Simulation summary

## KLaTi2O6 in Amm2, at 4 GPa
DFT-LDA results
computed lowest direct bandgap: 2.020 eV